Relaxed structures from a DFT study of the gas-phase abstraction Ru(chd)(CO)3 + F → Ru(cyclo[CH2CHCHCHCHCH])(CO)3 + HF; chd: 1,3-cyclohexadiene

They can include metastable forms and fragments. Learned potentials proposed many of the starting structures.

The reactants' complex (9 C, 1 F, 8 H, 3 O and 1 Ru atoms, doublet), relaxed in ωB97X-D3(BJ):
22
pbc="F F F"
Ru -1.179 -0.133 0.985
C -0.319 -0.235 -1.978
H -1.124 -0.454 -2.684
C -0.127 -1.135 -0.842
H -0.583 -2.127 -0.9
C 0.823 -0.868 0.141
H 1.133 -1.698 0.783
C 1.851 0.236 -0.042
H 1.947 0.815 0.888
H 2.817 -0.28 -0.18
C 1.605 1.201 -1.225
H 2.529 1.317 -1.819
H 1.362 2.201 -0.838
C 0.491 0.824 -2.158
H 0.334 1.477 -3.023
C -2.858 0.745 1.452
O -3.79 1.303 1.788
C -1.894 -1.847 1.283
O -2.325 -2.894 1.452
C -0.326 -0.075 2.705
O 0.176 -0.056 3.727
F -0.54 1.684 0.486
